Computed values

| Formula | Space group | System | Functional | Remark | Result |
|---|---|---|---|---|---|
| substitutional H on an O site in amorphous gallium zinc oxide (Ga/Zn = 2/1) | - | charge state +1, H bonded to Ga (1.58 Å), closest O 2.62 Å away from H | r²SCAN | a learned potential made the glass; this method's wavenumbers just missed their lab check | highest harmonic wavenumber of H 1784 cm-1; Bader charge of H -0.42 e |
| amorphous InGaZnO4 (cooled at 3 K/ps) | - | In atom (bonded to 6 O; 3.72 Å from the defect) at interstitial H (charge -1; as H on metal; nearest metals Zn at 1.8 Å, In at 1.9 Å, Zn at 2.5 Å, In at 3.4 Å and Zn at 3.5 Å) | HSE06 on r²SCAN geometries | such values missed their lab check, which had only other elements; a learned potential made the glass; usually not the lowest form at this charge; includes a lasting rearrangement of the glass | quadrupole coupling C_Q of ¹¹⁵In -175 MHz |
| SiH3SiH2SiH2 adsorbed on Si-terminated ZrSi2(021) (axes c < a < b) | - | - | rev-vdW-DF2 | - | net Bader charge on the adsorbate -0.25 e; work function change on adsorption (one adsorbate per 0.92 nm²) -0.45 eV; highest harmonic wavenumber of the adsorbate 2164 cm-1 |
| TiN(100) (clean surface) | - | reaction [C4H10O3Si]H* + MoO2Cl2 → [C4H10O3Si]MoOCl2(OH)* at a full inhibitor layer of butyltrihydroxysilane (bound by Si(nBu)(OH)3 → SiC4H11O3* + ½ H2; 5.6 per nm²), less one molecule per cell,, lateral cell area 1.78 nm², under 10 Pa of gas | transition-state theory on rev-vdW-DF2//r²SCAN+rVV10 | not checked against measurements; from a constrained structure, not a true saddle; the rate leaves out the wait in a deeper state, so may be far too fast; the top may be a constrained point on the way into the layer; with estimated vibrations | Arrhenius activation energy of the reaction from the adsorbed state (400 °C) 0.80 eV; log10 of the rate constant of the reaction from the adsorbed state in s⁻¹ (400 °C) 8.8; log10 of the reverse rate constant in s⁻¹ (400 °C) 5.4; log10 of the forward rate per site in s⁻¹, ignoring the reverse reaction (400 °C) -0.9 |
| cubic Au | #225 | free-standing (111) slab, 4.05 nm thick,, 17 ML, T = 300 K, I ∥ [1-21] | PBEsol + non-self-consistent spin-orbit coupling on rescaled r²SCAN geometries | not checked against measurements | ballistic conductance per width 43.7 G₀/nm; ballistic conductance per cross-sectional area 0.846 ×10¹⁵ S/m²; ratio to the bulk's ballistic conductance per area 0.957; ratio to the bulk's conductivity (at the same constant relaxation time) 0.939 |
| diamond-cubic Ge | - | P_{Ge}-Al_{Ge} complex, at the measured lattice, charge 0, atom: Ge with 3 Ge at 2.44 to 2.45 Å and 1 Al at 2.45 Å, 2.5 Å from the defect | HSE06 ΔSCF on r²SCAN geometries | such values missed their lab check; one k-point can split like atoms by about 0.3 eV | core-level Ge 2p binding-energy shift (relative to the perfect crystal) -0.38 eV |
| monoclinic HfO2 | - | P_{O} defect, 4e site, 3 Hf + 1 O neighbors, mean distance 2.19 Å | HSE | - | distance from the P atom to its nearest neighbour, O (charge +5) 1.57 Å; displacement of the P atom from the lattice site (charge +5) 1.33 Å; distance from the P atom to its nearest neighbour, O (charge +3) 1.65 Å; displacement of the P atom from the lattice site (charge +3) 1.35 Å; distance from the P atom to its nearest neighbour, O (charge +1) 1.78 Å; displacement of the P atom from the lattice site (charge +1) 1.35 Å |
| gaseous TiF(NH2) | - | name: amidofluorotitanium | ωB97M-V without VV10//ωB97X-D3(BJ) | - | dipole moment 2.62 D |
| bilayer of GaSe-type In2SSe (Se-In-In-S from the bottom) on InSe in AbbA AccA stacking | - | stacking listed bottom to top, anions in uppercase, layers strained to a common in-plane lattice constant | HSE06-D3(BJ) on r²SCAN+rVV10 geometries | not checked against measurements; sensitive to the layer spacing, which this method didn't relax | energy relative to AbbA BaaB stacking 125.16 meV per unit cell |
| cleavage of the Si–Si bond in the Si cluster model SiH2(OH)-Si(SiH3)3 by aqueous F⁻ | - | with 3 extra explicit water molecules and 1 M etchant, via an associative route | LC-ωPBE-D3(BJ)/SMD//B3LYP-D4 | this method missed its lab check; B3LYP-D4 and ωB97M-V disagree, so the saddle may be misplaced | Gibbs energy barrier at 25 °C (largest rise from the reactants or any minimum reached first) 64.9 kJ/mol; log10 of the Eyring rate per bond in s⁻¹ (25 °C, 1 mol/L of etchant) 1.4 |
| gaseous RhOI | - | name: iodooxorhodium | B2GP-PLYP-D3(BJ)//ωB97X-D3(BJ) | not checked against measurements; a ground state's spin is unsure | adiabatic ionization energy 9.28 eV |
| Al_i in a-SiBCN:H (8% H) | - | defect charge +1, ensemble average over cells | r²SCAN | the glass is a bond-switching model | Bader charge of Al (at the transition state of migration) 1.65 e; net spin moment (at the transition state of migration) 0 μB; distance from Al to its nearest atom (at the transition state of migration) 1.96 Å; strain energy of the glass (at the transition state of migration) 1.79 eV |
| O vacancy in an W(110)–a-Al2O3–W(110) sandwich containing 6.2 surplus O atoms per nm² | - | in the a-Al2O3 dielectric, 7.5 Å from the terminating plane of the electrode at interface 1, first shell of 3 Al, density per area 8.8×10¹³ cm⁻² | LAK | one site in one model; unstable Bader basins | number of Bader electrons that the electrode gains from the defect 1.02 |
| Si2Cl6 adsorbed on Si-terminated Mo5Si3(110) | - | - | optB88-vdW//rev-vdW-DF2 | the same calculation in rev-vdW-DF2 missed its lab check | adsorption energy (negative if bound) -0.68 eV; formation energy (against HCl(g), SiH4(g) and H2(g)) -5.60 eV |
| hydroxylated α-Al2O3(0001), with 15.3 bridging OH per nm² | - | band of the skeletal bend at Al bonded to six O (mixed with the Hf-O stretch of O bonded to two Al and Hf; Al-O stretch of O bonded to two Al and Hf; one mode per cell) at the reacting site after the step O-H* + HfCl4 → O-HfCl3* + HCl, 1.4 nm² cell | r²SCAN+rVV10 | such values missed their lab check in r2SCAN+rVV10; the product may have lower forms | harmonic wavenumber 763 cm-1; harmonic wavenumber with D in place of H 759 cm-1 |
| clean rutile SnO2(110) surface | - | ligand transfer O* + CCl4 → O-CCl3* + Cl*, which hands Cl to a top Sn atom (originally bonded to 5 O), 1.29 nm² surface cell | HSE06-D3(BJ)//r²SCAN+rVV10 | not checked against measurements; sensitive to the slab's thickness | adsorption energy before reaction (negative if bound) -0.93 eV; reaction energy (from the separated reactants to the product, at the best site found) -2.70 eV |
| uncovered Ru(0001) surface | - | reaction WF5* → WF4* + F* (further dissociation; following WF6 → WF5* + F*; the grafted W is bonded to three Ru of the surface), 1.01 nm² surface cell | r²SCAN+rVV10 | - | zero-point correction to the activation barrier -0.01 eV; zero-point correction to the reaction energy -0.02 eV |
| polar orthorhombic (Pca21) Hf0.5Zr0.5O2 with Ga on 12.5% of the cation sites and compensating vacancies on 3.12% of the O sites | - | (111) film at 0% biaxial strain, one quasi-random Hf14Zr14Ga4O62 cell | r²SCAN+rVV10 | not checked against measurements | mean static permittivity (at fixed strain) 23.8; static permittivity normal to the film (at fixed strain) 25.7; mean optical permittivity 4.73; static permittivity along the long axis a (at fixed strain) 19.8; static permittivity along b (at fixed strain) 24.1; static permittivity along the polar axis c (at fixed strain) 27.6 |
| wurtzite Al0.75Sc0.25N with Si on 12.5% of the cation sites and compensating vacancies on 4.17% of the cation sites | - | stress-free, one quasi-random Al28Sc12Si6N48 cell | DFT-LDA | the same calculation in r2SCAN+rVV10 missed its lab check | electromechanical coupling kt² 17.2 % |
| amorphous SiO2 with 4.1 OH per nm² | - | (1,3-cyclohexadiene)(p-cymene)ruthenium adsorbed on a full inhibitor layer of (dimethylamino)trimethylsilane (bound by SiMe3(NMe2) + H* → SiC3H9* + C2H7N; 2.8 per nm²), less one molecule per cell,, 1.45 nm² cell | transition-state theory on optB88-vdW//r²SCAN+rVV10 | not checked against measurements; one patch of a glass that a learned potential made; the slab has a lower form; with estimated vibrations | Arrhenius activation energy of molecular desorption (250 °C) 1.09 eV; log10 of the rate constant of molecular desorption in s⁻¹ (150 °C) 5.9; log10 of the rate constant of molecular desorption in s⁻¹ (250 °C) 8.4; log10 of the rate constant of molecular desorption in s⁻¹ (350 °C) 10.1 |
| amorphous phase of In-Ga-Zn-O with 5:1:6 cation stoichiometry | - | Zn atom (neighbours O at 1.92, 1.97, 2.10 and 2.35 Å; H at 1.64 Å; nearest metal Zn at 2.78 Å; 1.64 Å from the defect) at an O vacancy holding two H (charge 0; as two H on metals; the missing O was bonded to 1 In and 3 Zn; nearest metals Zn at 1.9 Å, Zn at 1.9 Å, In at 2.1 Å, Zn at 2.2 Å and In at 3.6 Å) | LAK on r²SCAN geometries | such values missed their lab check; a learned potential made the glass | quadrupole coupling C_Q of ⁶⁷Zn -19.2 MHz; field-gradient asymmetry η 0.65 |
| NiAl(110) with 1.1 F per nm² on its terrace | - | etch step *NiF + *F → NiF2(g) (the Ni is an adatom, and takes F from the terrace), 0.92 nm² surface cell | rev-vdW-DF2//r²SCAN+rVV10 | not checked against measurements; the saddle may be that of another motion | reverse barrier (from the adsorbed products) 0.03 eV |
| orthorhombic ZrTi2O | #65 | after r2SCAN structural relaxation, unit cell with c < a < b | r²SCAN + Boltzmann transport with a constant mean free path | not checked against measurements | transverse orbital magnetoresistance Δρ/ρ (averaged over three axes, with field times mean free path at 100 T nm) 1.2 %; transverse orbital magnetoresistance Δρ/ρ (averaged over three axes, with field times mean free path at 1000 T nm) 32 %; longitudinal orbital magnetoresistance Δρ/ρ (averaged over three axes, with field times mean free path at 100 T nm) 0.51 %; longitudinal orbital magnetoresistance Δρ/ρ (averaged over three axes, with field times mean free path at 1000 T nm) 15 % |
| bare Rh(111) | - | surface Rh atom (bonded to 9 Rh, and to S of the adsorbate; 0.1 Å above the adsorbate-free surface's top heavy atom; one of 2 alike) beside reacted EtSH (split into C2H5S (on Rh) and H (on Rh)), coverage 1.01 per nm² | PBEsol ΔSCF on r²SCAN+rVV10 geometries | its lab check passed, but had no case like this; other products may be lower | core-level Rh 3d5/2 binding energy (from the Fermi level, calibrated to one measured line) 307.02 eV; core-level Rh 3d5/2 binding-energy shift (relative to the substrate's own line) -0.20 eV |
| the reaction HCOOH* → HCO* + OH* on Cu(111) | - | - | harmonic transition-state theory on rev-vdW-DF2 | this method missed its lab check on barriers | log10 of the forward rate constant in s⁻¹ (200 °C) -1.3; log10 of the forward rate constant in s⁻¹ (300 °C) 1.0; log10 of the forward rate constant in s⁻¹ (400 °C) 2.6; log10 of the backward rate constant in s⁻¹ (300 °C, per site at unit coverages) 8.4; log10 of the reaction probability per collision from the gas (300 °C) -11.5 |
| splitting of the silicon–chlorine bond of Si(SiH3)3–Cl (a cluster mimicking silicon etched with a halogen) by HF2⁻ in water | - | direct mechanism with no adduct intermediate, 3 additional explicit waters, etchant concentration 1 mol/L | DLPNO-CCSD(T)/CBS//B3LYP-D4 plus ωB97M-V/SMD solvation | this method missed its lab check; the change with temperature is unreliable; rough, as its top isn't a saddle | log10 of the Eyring rate per bond in s⁻¹ (80 °C, 1 mol/L of etchant) 2.6 |
| dissociation of adsorbed AlH(CH3)2 into adsorbed AlH(CH3) and CH3 on mixed Al/Sc-terminated Al3Sc(111) precovered with 16.4 aluminum atoms per nm² | - | surface cell area 1.16 nm² | harmonic transition-state theory on r²SCAN+rVV10//rev-vdW-DF2 | the same calculation in rev-vdW-DF2 missed its lab check on clean surfaces' barriers; the surface itself rearranges; an adsorbed state may be short-lived; counts from the reactant's rearranged layer | log10 of the backward rate constant in s⁻¹ (300 °C, per site at unit coverages) 10.5 |
| pair of neutral Ne and Al atoms in vacuum | - | lowest state found, head-on (180° c.m. scattering), c.m. energies | scalar-relativistic LDA | not checked against measurements | distance of closest approach (at 1 eV) 1.795 Å; distance of closest approach (at 3 eV) 1.499 Å; distance of closest approach (at 10 eV) 1.221 Å; distance of closest approach (at 30 eV) 1.000 Å; distance of closest approach (at 100 eV) 0.773 Å; distance of closest approach (at 300 eV) 0.532 Å |
| iridium cluster (n = 4) on a bare WC(0001) substrate with an tungsten-terminated surface | - | most stable horizontal arrangement | r²SCAN+rVV10 | - | shortest Ir-Ir distance within the cluster 2.78 Å; shortest distance to a surface W atom 2.45 Å; net Bader charge on the cluster -3.10 e; net Hirshfeld spin moment on the cluster 0.0 μB; adhesion energy against the free cluster frozen in this shape (positive if bound) 23.66 eV |
| Al(111) + 3.6 I nm⁻² (terrace) | - | etch step *AlI + *I → AlI2(g) (the Al is an adatom, and takes I from the terrace), 1.10 nm² surface cell | rev-vdW-DF2//r²SCAN+rVV10 | not checked against measurements; another form of the site takes a further ligand with no barrier; other bonds change too; the open-shell product is less sure | reaction energy (to the separated products) 2.20 eV |
| adsorbate-free Si0.5Ge0.5(001)-(2×1) with its in-plane lattice constrained to that of Si (−2.0%) | - | reaction SiH2Cl2(g) → SiHCl2* + H* (dissociative adsorption; SiHCl2 goes to the Si atom and H to the Ge atom) at the two atoms of one dimer (bare Si and bare Ge), 2.36 nm² surface cell | transition-state theory on HSE06-D3(BJ)//r²SCAN+rVV10 | r2SCAN+rVV10 missed its lab check on barriers; one random arrangement of the alloy | log10 of the rate of crossing the barrier in s⁻¹ (from the gas at 1 Torr, per free site, 400 °C) 1.8; log10 of the rate of crossing the barrier in s⁻¹ (from the gas at 1 Torr, per free site, 600 °C) 1.7; log10 of the rate of crossing the barrier in s⁻¹ (from the gas at 1 Torr, per free site, 800 °C) 1.7; log10 of the rate of crossing the barrier in s⁻¹ (from the gas at 1 Torr, per free site, 1000 °C) 1.8; log10 of the rate constant of crossing the barrier in s⁻¹ (from the adsorbed state, 400 °C) 8.6; log10 of the rate constant of crossing the barrier in s⁻¹ (from the adsorbed state, 600 °C) 9.4 |
| AlN | P63mc | ordered alloy with B on 1 of 8 Al sites, wurtzite structure, neutral Al7BN8 cell of symmetry P3m1, in tension along [0001], other stresses relaxed | r²SCAN | - | strain energy (at 8.8% tensile strain) 82.3 meV/atom |